compound & symmetry & case & method & result \\
\hline
Ru₂Co₂NiAl₅ intermetallic & Amm2, no. 38 & (010) face, film thickness 8.1 Å & GGA-PBEsol & density of states within about 0.2 eV of the Fermi level 0.775 states/eV per atom; spin polarisation near the Fermi level -6.18 %; largest spin moment on one atom 0.445 μB \\
ε-InSe & P-6m2 & sheet, 3 layers & optB88-vdW & ionization potential 5.7 eV \\